cubic Y₂O₃, antimony replacing yttrium, charge +1, spin 1/2, on the Y site with 6 O at a mean 2.28 Å, about C3 symmetry, nucleus: Y with 6 O at 2.27 to 2.31 Å, 5.3 Å from the atom with the most spin, mean of 3 alike by r²SCAN on HSE06 geometries (remark: this charge is never the stable one) -> spin-up minus spin-down electron count in the atom's Voronoi cell 0.001 electrons
4H-SiC, defect pair of the carbon self-interstitial and titanium replacing silicon, 4H polytype, charge +1, spin 1/2, on the quasi-cubic site of Si, about Cs symmetry, nucleus: C with 1 C at 1.29 Å, 1 Si at 1.78 Å and 1 Ti at 2.07 Å, part of the defect, 1.29 Å from the atom with the most spin by r²SCAN on HSE06 geometries (remark: this charge is never the stable one) -> spin-up minus spin-down electron count in the atom's Voronoi cell 0.128 electrons
zinc-blende GaP, antisite phosphorus on the gallium sublattice, charge -1, spin 1/2, about C3v symmetry, nucleus: P with 3 P at 2.29 to 2.30 Å, part of the defect and with the most spin by HSE06 -> spin-up minus spin-down electron count in the atom's Voronoi cell 0.285 electrons, s-orbital spin population in the atom's PAW sphere 0.092 electrons, atomic p spin population ρp (PAW sphere) 0.120 electrons, integrated d spin density inside the atomic PAW sphere 0.004 electrons
MgO (space group Fm-3m), Ti on Mg's site next to a vacancy of O, charge -1, spin 3/2, about C4v symmetry, nucleus: Ti with 5 O at 2.23 to 2.36 Å, part of the defect and with the most spin by r²SCAN on HSE06 geometries -> spin-up minus spin-down electron count in the atom's Voronoi cell 2.168 electrons
monoclinic ZrO₂ (space group P2₁/c), molybdenum replacing zirconium, charge 0, spin 1, about C1 symmetry, nucleus: Zr with 7 O at 2.05 to 2.28 Å, 3.43 Å from the atom with the most spin by HSE06 -> spin-up minus spin-down electron count in the atom's Voronoi cell 0.005 electrons, s-orbital spin population in the atom's PAW sphere 0.002 electrons, integrated d spin density inside the atomic PAW sphere 0.003 electrons
zinc-blende Si₀.₅Ge₀.₅ (space group F4̄3m), defect pair of the silicon vacancy and gallium replacing silicon, an ordered alloy, charge 0, spin 1/2, about C1 symmetry, nucleus: Si with 4 Ge at 2.39 to 2.42 Å, 6.0 Å from the atom with the most spin by HSE06 -> spin-up minus spin-down electron count in the atom's Voronoi cell 0.026 electrons, s-orbital spin population in the atom's PAW sphere 0.002 electrons, atomic p spin population ρp (PAW sphere) 0.011 electrons
zinc-blende GaAs (space group F4̄3m), defect pair of a hydrogen interstitial and tin replacing gallium, charge +1, spin 1/2, about C3v symmetry, nucleus: Ga with 4 As at 2.45 to 2.47 Å, 6.91 Å from the atom with the most spin, mean of 3 alike by PBEsol on HSE06 geometries (remark: this charge is never the stable one) -> spin-up minus spin-down electron count in the atom's Voronoi cell 0.003 electrons
ferroelectric orthorhombic HfO₂, defect pair of zirconium replacing hafnium and tantalum replacing hafnium, charge 0, spin 1/2, about C1 symmetry, nucleus: Ta with 7 O at 2.02 to 2.26 Å, part of the defect and with the most spin by DD-PBE0 on HSE06 geometries (remark: the electron may be partly the host's own) -> spin-up minus spin-down electron count in the atom's Voronoi cell 0.692 electrons
ordered Hf₀.₅Zr₀.₅O₂ (space group Pc), defect pair of tungsten replacing hafnium and lanthanum replacing zirconium, polar orthorhombic phase, Hf and Zr in alternate (001) planes, charge -1, spin 1, about C1 symmetry, nucleus: Hf with 7 O at 2.05 to 2.24 Å, 3.5 Å from the atom with the most spin by PBEsol on HSE06 geometries -> spin-up minus spin-down electron count in the atom's Voronoi cell 0.006 electrons
wurtzite GaN (space group P6₃mc), manganese replacing gallium, charge +1, spin 3/2, about Cs symmetry, nucleus: Mn with 4 N at 1.87 to 1.91 Å, part of the defect and with the most spin by r²SCAN on HSE06 geometries -> spin-up minus spin-down electron count in the atom's Voronoi cell 2.895 electrons
rutile GeO2 (space group P42/mnm), Al on Ge's site next to N on O's site, charge +1, spin 1/2, about C1 symmetry, nucleus: Ge with 5 O at 1.84 to 1.92 Å and 1 N at 1.94 Å, 1.94 Å from the atom with the most spin by r²SCAN on HSE06 geometries (remark: this charge is never the stable one) -> spin-up minus spin-down electron count in the atom's Voronoi cell -0.006 electrons
sapphire (Al₂O₃), chromium replacing aluminum, charge +1, spin 1, about C1 symmetry, nucleus: Cr with 6 O at 1.84 to 1.96 Å, part of the defect and with the most spin by r²SCAN on HSE06 geometries -> spin-up minus spin-down electron count in the atom's Voronoi cell 1.941 electrons
hexagonal La₂O₃, defect pair of the oxygen vacancy and zirconium replacing lanthanum, charge 0, spin 1/2, on the O site with 4 La at a mean 2.39 Å, about Cs symmetry, nucleus: Zr with 4 O at 2.06 to 2.24 Å, part of the defect and with the most spin by r²SCAN on HSE06 geometries (remark: this charge is never the stable one) -> spin-up minus spin-down electron count in the atom's Voronoi cell 0.084 electrons
wurtzite AlN, defect pair of the nitrogen vacancy and silicon replacing aluminum, charge -1, spin 1/2, about Cs symmetry, nucleus: Al with 3 N at 1.93 to 1.95 Å, 2.71 Å from the atom with the most spin, mean of 2 alike by HSE06 -> spin-up minus spin-down electron count in the atom's Voronoi cell 0.172 electrons, s-orbital spin population in the atom's PAW sphere 0.034 electrons, atomic p spin population ρp (PAW sphere) 0.039 electrons, integrated d spin density inside the atomic PAW sphere 0.005 electrons
rutile SnO₂ (space group P4₂/mnm), manganese replacing tin, charge 0, spin 3/2, about D2h symmetry, nucleus: Sn with 6 O at 2.06 to 2.09 Å, 3.69 Å from the atom with the most spin, mean of 4 alike by PBEsol on HSE06 geometries -> spin-up minus spin-down electron count in the atom's Voronoi cell 0.002 electrons
ZrSiO4 (space group I41/amd), F on O's site next to a vacancy of O, charge -2, spin 1/2, about Cs symmetry, nucleus: Zr with 6 O at 2.11 to 2.33 Å and 1 F at 2.26 Å, 3.38 Å from the atom with the most spin by PBEsol on HSE06 geometries -> spin-up minus spin-down electron count in the atom's Voronoi cell 0.052 electrons
quartz (SiO₂) (space group P3₂21), defect pair of magnesium replacing silicon and magnesium replacing silicon, charge -1, spin 1/2, about C1 symmetry, nucleus: Si with 4 O at 1.60 to 1.70 Å, 2.63 Å from the atom with the most spin by HSE06 -> spin-up minus spin-down electron count in the atom's Voronoi cell 0.003 electrons, s-orbital spin population in the atom's PAW sphere -0.001 electrons, atomic p spin population ρp (PAW sphere) -0.002 electrons, integrated d spin density inside the atomic PAW sphere 0.002 electrons
tetragonal HfSiO₄ (space group I4₁/amd), nickel replacing hafnium, charge -2, spin 1, about C2v symmetry, nucleus: Hf with 8 O at 2.06 to 2.31 Å, 3.43 Å from the atom with the most spin, mean of 2 alike by PBEsol on HSE06 geometries -> spin-up minus spin-down electron count in the atom's Voronoi cell 0.002 electrons
zinc-blende InP (space group F4̄3m), defect pair of the indium vacancy and oxygen replacing phosphorus, charge -1, spin 1/2, about Cs symmetry, nucleus: P with 4 In at 2.56 to 2.57 Å, 4.05 Å from the atom with the most spin by DD-PBE0 on HSE06 geometries -> spin-up minus spin-down electron count in the atom's Voronoi cell 0.041 electrons
diamond-cubic Ge (space group Fd3̄m), antimony-vacancy complex, at the measured lattice, charge 0, spin 1/2, about Cs symmetry, nucleus: Ge with 3 Ge at 2.45 Å and 1 Sb at 2.66 Å, 6.06 Å from the atom with the most spin by r²SCAN on HSE06 geometries -> spin-up minus spin-down electron count in the atom's Voronoi cell 0.034 electrons
sinoite (Si₂N₂O), cobalt replacing silicon, charge 0, spin 5/2, about C1 symmetry, nucleus: Co with 1 O at 1.78 Å and 3 N at 1.81 to 1.84 Å, part of the defect and with the most spin by DD-PBE0 on HSE06 geometries -> spin-up minus spin-down electron count in the atom's Voronoi cell 3.236 electrons
β-Si₃N₄, defect pair of titanium replacing silicon and phosphorus replacing silicon, charge 0, spin 1/2, about C1 symmetry, nucleus: P with 4 N at 1.58 to 1.67 Å, part of the defect, 3.01 Å from the atom with the most spin by HSE06 -> spin-up minus spin-down electron count in the atom's Voronoi cell 0.010 electrons, s-orbital spin population in the atom's PAW sphere 0.005 electrons, atomic p spin population ρp (PAW sphere) 0.006 electrons
diamond cubic Si (space group Fd-3m), Au on Si's site next to interstitial vanadium (V, which isn't a vacancy), charge -1, spin 3/2, about C3v symmetry, nucleus: Si with 4 Si at 2.32 to 2.43 Å and 1 V at 2.49 Å, 2.49 Å from the atom with the most spin, mean of 3 alike by r²SCAN on HSE06 geometries (remark: sensitive to the k-mesh) -> spin-up minus spin-down electron count in the atom's Voronoi cell 0.080 electrons